compound & symmetry & case & method & remark & result \\
\hline
TiNi2Cu & Pmmn & Zr_Ti, substituted fraction x = 1/8 & r2SCAN & - & substitution energy 0.21 eV \\
Hf2TiN2 & C2/m & - & BEEF-vdW & - & E_form -1.42 eV/atom \\
Au2Sb(0001) slab & P6_3/mmc & 17.1 Å thin film & HSE06 & - & theoretical band gap E_g 0.00 eV \\
RhCu5Al6 & Cmmm & - & GAM & doubtful: it includes the strain energy of another functional's geometry & E_form -0.33 eV/atom \\
ordered Hf0.6Zr0.4Se1.2Te0.8 & P3m1 & Sn_Zr (site 1 of 2), substituted fraction x = 1/6 & r2SCAN & doubtful: it includes the strain energy of another functional's geometry & substitution energy 3.59 eV \\
AgCu5 & Cmmm & - & BEEF-vdW & - & D(E) averaged from about 0.4 eV below to about 0.4 eV above E_F 0.286 states/eV per atom \\
ordered GaP0.8Sb0.2 & I-4 & - & HSE06 & - & theoretical smallest direct gap 2.257 eV \\
YRhAuAg & Pmmm & Pt_Au, substituted fraction x = 1/8 & r2SCAN & doubtful & D(E) averaged from about 0.4 eV below to about 0.4 eV above E_F 0.139 states/eV per atom \\
W3Cr2 & P4/mmm & (101) surface, 11.9 Å film & r2SCAN & - & D(E) averaged from about 0.2 eV below to about 0.2 eV above E_F 0.658 states/eV per atom; spin polarization ratio near the Fermi energy 4.24 %; largest single-site spin moment (m_max) 3.269 μ_B \\
RhPt3Sb8 & R-3 & neutral V_Pt, 24 atoms/cell & r2SCAN & - & mean outward relaxation of the nearest neighbours around the defect -0.028 Å; largest host-atom relaxation distance 0.132 Å \\
Cs5F4Cl(110) slab & C2/m & 8.1 Å thin film & WC & - & electron affinity (EA) 0.91 eV \\
β-cobaltous sulfate & - & F_O (3-fold site), substituted fraction x = 1/32 & r2SCAN & not the ground state & M_tot per cell 23 μ_B; largest single-site spin moment (m_max) 2.630 μ_B \\